Simulation summary

| Compound | Symmetry | Method | Result |
|---|---|---|---|
| orthorhombic MnRhPtGa | No. 47 | r²SCAN | size of the spin moment per manganese atom with spin-orbit interaction included 3.99 Bohr magnetons |
| tetragonal YScB12 | No. 123 | r²SCAN | number of electrons in occupied 4d states per Y atom 1.6; mean energy of the filled yttrium 4d states measured from the Fermi level -4.75 eV; number of electrons in occupied 3d states per Sc atom 1.5; mean energy of the filled scandium 3d states measured from the Fermi level -2.77 eV; number of electrons in occupied 2p states per B atom 2.5; mean energy of the filled boron 2p states measured from the Fermi level -6.13 eV |
| hexagonal Zr4InC2Sb | No. 187 | r²SCAN | number of electrons in occupied 4d states per Zr atom 2.9; mean energy of the filled zirconium 4d states measured from the Fermi level -2.65 eV; number of electrons in occupied 5s states per In atom 1.2; mean energy of the filled indium 5s states measured from the Fermi level -5.21 eV; number of electrons in occupied 5p states per In atom 2.2; mean energy of the filled indium 5p states measured from the Fermi level -2.16 eV |
| C6H5N3O | P21/c | r²SCAN+rVV10 shifted to the HSE06 gap | direct absorption edge (α = 1 μm⁻¹) 4.22 eV; theoretical absorption edge offset above Eg 0.07 eV; direct absorption edge (α = 10 μm⁻¹) 4.35 eV; direct-transition absorption coefficient α(589 nm) 0.00 per μm; ideal PCE at 0.5 μm absorber thickness (direct transitions only) 0.0 % |
| orthorhombic Y3NiAl | No. 62 | r²SCAN | mean atoms-in-molecules (AIM) basin volume for Y 22.6 Å^3; mean atoms-in-molecules (AIM) basin volume for Ni 28.2 Å^3; mean atoms-in-molecules (AIM) basin volume for Al 26.7 Å^3 |
| orthorhombic Sr3Ti2O6 | No. 71 | r²SCAN+U | ħω_p 1.50 eV; rms electron group velocity at EF 3.28 ×10⁵ m/s; product of electrical resistivity ρ and carrier mean free path λ 72.6 ×10⁻¹⁶ Ω m²; ωp,min 0.24 eV; largest intraband plasma frequency 2.58 eV; resistivity–mean free path product along the best axis 24.9 ×10⁻¹⁶ Ω m² |
| tetragonal YSc4Zn5 | No. 123 | r²SCAN | N(EF) 0.79 per eV per atom |
| monoclinic CuAsO4 | No. 15 | r²SCAN | electric field gradient Vzz at Cu -15.6 ×10²¹ V/m²; Cu quadrupolar asymmetry parameter ηQ 0.05; magnitude of the Cu quadrupole coupling constant 83.0 MHz; highest NQR transition frequency for Cu 41.5 MHz; electric field gradient Vzz at As -2.44 ×10²¹ V/m²; As quadrupolar asymmetry parameter ηQ 0.60 |
| orthorhombic NiPd2Sb2 | No. 72 | r²SCAN | number of electrons in occupied 5p states per Sb atom 3.3; mean energy of the filled antimony 5p states measured from the Fermi level -3.85 eV |
| monoclinic C11H12N2O | No. 4 | r²SCAN+rVV10 | minimum C–H interatomic distance 1.08 angstrom; minimum C–O interatomic distance 1.23 angstrom; minimum C–N interatomic distance 1.28 angstrom |
| monoclinic Tl3ScPu2Se6 | No. 12 | r²SCAN+rVV10 | net spin moment 0.00 μB per atom |
| half-Heusler ZrNiBi | - | r²SCAN | minimum Ni–Bi interatomic distance 2.70 angstrom; minimum Zr–Ni interatomic distance 2.70 angstrom |
| monoclinic C14H12FeN2O6 | No. 15 | r²SCAN+rVV10 | number of electrons in occupied 2p states per C atom 2.4; occupied C 2p band centre relative to the VBM -7.13 eV; number of electrons in occupied 2p states per O atom 4.5; occupied O 2p band centre relative to the VBM -6.01 eV |
| Fe2(SeO3)3 | P63/m | r²SCAN+U | valence-band hole effective mass within the ab plane 8.4 m0; effective hole mass along the crystallographic c axis 3.2 m0 |
| orthorhombic Y5Fe2Ag2 | No. 64 | r²SCAN | mean atoms-in-molecules (AIM) basin volume for Y 18.4 Å^3; mean atoms-in-molecules (AIM) basin volume for Fe 29.1 Å^3; mean atoms-in-molecules (AIM) basin volume for Ag 34.4 Å^3 |
| orthorhombic Sr3Rh4Si4 | No. 71 | r²SCAN | minimum Rh–Si interatomic distance 2.36 angstrom; minimum Sr–Rh interatomic distance 3.18 angstrom; minimum Sr–Si interatomic distance 3.22 angstrom |